Ga3As2Sb (space group Cm) was studied in DFT-PBEsol (remark: doubtful: the gap is so narrow that the bands may be crossed or inverted), where its computed E_g equals 0.05 eV.